Calculated properties

| formula | space group | system | theory | remark | transition level above the valence band top at -1% strain under uniaxial stress along [100] in the most favourable orientation (+1/0) [eV] |
|---|---|---|---|---|---|
| 4H-silicon carbide | P6₃mc, hexagonal | pair made of a B atom occupying a C lattice site and a B atom occupying a C lattice site, in its lowest form at each charge | HSE06 | a charge isn't stable at this strain; not checked against measurements | -0.010 |